Within MACE-MPA-0+D3(BJ) (machine-learned potential), ordered Mg0.4Cd0.6S0.4Se0.6 (space group Cm) (remark: without LO-TO splitting) is found to have a highest Γ-point phonon frequency of 335 cm-1.
Within SevenNet-0 (machine-learned potential), Co4FeNi7 (space group P-1) (remark: without LO-TO splitting) is found to have a highest Γ-point phonon frequency of 306 cm-1.